Simulation summary

LAK on r2SCAN geometries gives a Zn atom (bonded to 4 O at 1.92 to 2.13 Å) in amorphous InGaZnO4 generated with a cooling rate of 270 K/ps (quenched, defect-free, sample ID 3) (remark: such values missed their lab check; a learned potential made the glass) an electric quadrupole interaction constant C_Q(⁶⁷Zn) of 28.7 MHz.